Simulation summary

| Formula | Symmetry | Functional | Real permittivity ε′ at 633 nm | ε″(633 nm) |
|---|---|---|---|---|
| NiSiAsP2 | Cm, monoclinic | DFT (r2SCAN) | 14 | 15 |
| ZrPdSb | Pnma, orthorhombic | DFT (r2SCAN) | 7.4 | 18 |
| Y3PdCu3 | Imm2, orthorhombic | DFT (r2SCAN) | -10 | 10 |
| Rh4In3Sn | I4/mmm, tetragonal | DFT (r2SCAN) | 3.1 | 14 |
| La2YRh9 | R-3m | DFT (r2SCAN) | -8.0 | 29 |
| ordered BaIn1.5Ga2.5 | P-4m2, tetragonal | DFT (r2SCAN) | -1.6 | 24 |
| La5CoZn2 | Pbam, orthorhombic | DFT (r2SCAN) | -4.6 | 22 |
| Ba2YO4 | I4/mmm, tetragonal | DFT (r2SCAN) | 0.85 | 0.16 |
| Y2MgPd2 | P4/mbm | DFT (r2SCAN) | -5.3 | 12 |
| Y2MgRh4As3 | P-4m2, tetragonal | DFT (r2SCAN) | 3.4 | 14 |
| SrIr6Ge3Si | P-6m2, hexagonal | DFT (r2SCAN) | 5.6 | 22 |
| SrNi5Ge2 | Immm, orthorhombic | DFT (r2SCAN) | -8.0 | 16 |